Computed values

Within r2SCAN, the Σ5 (210)[001] symmetric tilt grain boundary in bcc Ta (remark: may depend on the cell's size) is found to have a radius of the largest interstitial hole, to the nearest nucleus of 2.14 Å.
the Σ51 (1 1 10)[1-10] symmetric tilt grain boundary in bcc Nb was studied in r2SCAN, where its radius of the largest interstitial hole, to the nearest nucleus equals 2.06 Å.
Within r2SCAN, the asymmetric 54.0° grain boundary (-2 -11 8)/(-4 -1 2) (Σ63) in bcc Mo is found to have a radius of the largest interstitial hole, to the nearest nucleus of 2.14 Å.
Within r2SCAN, the Σ13(431)[1̄11] STGB in bcc Fe (remark: r2SCAN probably overstates its magnetism) is found to have a radius of the largest interstitial hole, to the nearest nucleus of 1.81 Å.
Within r2SCAN, the Σ17 (410)[001] symmetric tilt grain boundary in bcc W is found to have a radius of the largest interstitial hole, to the nearest nucleus of 2.31 Å.
the asymmetric 86° (8 9̄ 1 5)/(4 3̄ 1̄ 1̄5) grain boundary in hcp Ru was studied in r2SCAN, where its radius of the largest interstitial hole, to the nearest nucleus equals 2.19 Å.
the asymmetric 35.4° grain boundary (1 -4 1)/(-11 -4 5) (Σ27) in CsCl-type NiAl was studied in r2SCAN, where its radius of the largest interstitial hole, to the nearest nucleus equals 2.04 Å.
Within r2SCAN, the symmetric (221)[11̄0] tilt boundary of a β-Sn bicrystal (remark: r2SCAN puts another bulk phase lower; the boundary is a wide layer) is found to have a radius of the largest interstitial hole, to the nearest nucleus of 2.86 Å.